Calculated properties

## H₃Se₂ in P1, triclinic
HSE06+D3 results
theoretical smallest direct gap: 4.139 eV

## TeAsBr in C2/m
evGW0@r2SCAN results
theoretical smallest direct gap: 1.680 eV

## Sr₃VN₃ in Cmcm, orthorhombic
GW (G0W0 from HSE06) results
theoretical smallest direct gap: 2.318 eV

## C2H7N3O2 in P-1, at 3 GPa
HSE06+D3(BJ) results
theoretical smallest direct gap: 5.080 eV
hole mass (harmonic mean over directions): 2.855 m_e